[DFT (PBEsol)] LiB (P63/mmc): volumetric mass density = 1.386 g cm⁻³, mean nearest-neighbour distance = 1.989 Å, lattice constant a = 3.972 Å, unit-cell edge length c = 3.113 Å, ⟨d⟩ from the Li site to its 6 NNs = 2.422 Å
[PET-OMat-S (machine-learned potential)] Cr1 Sn2 (P6222, no. 180) (remark: without LO-TO splitting): top zone-centre optical mode = 146 cm^-1